{"formula": "diamond cubic silicon", "case": "(C_Si–Crᵢ) defect complex, charge 0, spin 2, about Cs symmetry, nucleus: Cr with 1 C at 2.08 Å and 8 Si at 2.39 to 2.95 Å, part of the defect and with the most spin", "xc": "r²SCAN on HSE06 geometries", "remark": "not checked against measurements", "quadrupole coupling eQVzz/h of ⁵³Cr [MHz]": -11.8}